Computed values

crystal, symmetry, theory, remark, alloy formation enthalpy from the C2/c parent compounds KAlS2 and KGaS2 [meV/atom]
K2AlGaS4, C2, HSE06 hybrid DFT, doubtful: it includes the strain energy of another functional's geometry, 1.801